DFT results

When the reaction [C8H18O3P]* + Mo(CO)6 → [C8H18O3P]Mo(CO)5* + CO at a full inhibitor layer of octylphosphonic acid (bound by OctPO3H2 + OH* → PC8H18O3* + H2O; 4.1 per nm²) on a-SiO2 (4.1 OH/nm²) (1.45 nm² of surface per supercell) is calculated with r2SCAN+rVV10 (remark: not checked against measurements; one patch of a glass that a learned potential made; the slab has a lower form), the reaction energy from the separated reactants to the adsorbed products is 2.64 eV and the energy of the separated products relative to the separated reactants is 2.32 eV.
When the reaction O-H* + Hf(NMe2)4 → O-Hf(NMe2)3* + HNMe2 (Hf(NMe2)4 = tetrakis(dimethylamido)hafnium) at a full inhibitor layer of aniline (bound by aniline + OH* → C6H6N* + H2O; 4.6 per nm²), less one molecule per cell, on hydroxylated monoclinic HfO2(-111) surface with 2.3 terminal and 2.3 bridging OH groups per nm² (1.31 nm² of surface per supercell) is calculated with ωB97M-V//r2SCAN+rVV10 (remark: not checked against measurements), the energy of the separated products relative to the separated reactants is 1.29 eV.
We ran rev-vdW-DF2//r2SCAN+rVV10 on the reaction [C6H6N]* + SiH3(NSi2H6) → NSi2H6* + [C6H6N]SiH3 at a full inhibitor layer of aniline (bound by aniline → C6H6N* + ½ H2; 5.4 per nm²), less one molecule per cell, on pristine Cu(111) (1.48 nm² of surface per supercell) (remark: not checked against measurements; other bonds change too) and found that its energy of the separated products relative to the separated reactants is 0.23 eV.
We ran optB88-vdW//r2SCAN+rVV10 on the reaction HfCl4 → HfCl3* + Cl* at a full inhibitor layer of butyltrihydroxysilane (bound by Si(nBu)(OH)3 → SiC4H11O3* + ½ H2; 5.1 per nm²), less one molecule per cell, on pristine Ru(0001) (1.57 nm² of surface per supercell) (remark: not checked against measurements; the reference layer relaxed to a lower form) and found that its reaction energy from the separated reactants to the adsorbed products is -1.43 eV.
We ran optB88-vdW//r2SCAN+rVV10 on the reaction LaCp3 → C15H14La* + H* (by C-H scission, on the surface's metal atoms; LaCp3 = tris(cyclopentadienyl)lanthanum) on clean (100) surface of TiN (1.16 nm² of surface per supercell) (remark: not checked against measurements) and found that its reaction energy from the separated reactants to the adsorbed products is -1.23 eV.
When the reaction Hf(NMe2)4 → C8H23HfN4* + H* (by C-H scission, on the surface's metal atoms; Hf(NMe2)4 = tetrakis(dimethylamido)hafnium) at a full inhibitor layer of (dimethylamino)trimethylsilane (bound by SiMe3(NMe2) → SiC3H9* + C2H6N*; 1.2 per nm²) on W(110)-(2×1)-O (0.5 ML, threefold hollow sites) (1.70 nm² of surface per supercell) is calculated with r2SCAN+rVV10 (remark: not checked against measurements; a product has no bond to the surface, and might desorb), the reaction energy from the separated reactants to the adsorbed products is -0.28 eV.